{"compound": "C6H10Br2HgN2S4", "space_group": "P-1", "method": "HSE06+D3", "longest H bond length in the first coordination shell [Å]": 1.094}
{"compound": "Cl4 H2 Si2", "space_group": "P21/c", "system": "+0.5% [001] uniaxial strain", "method": "r²SCAN+rVV10", "longest H bond length in the first coordination shell [Å]": 1.475}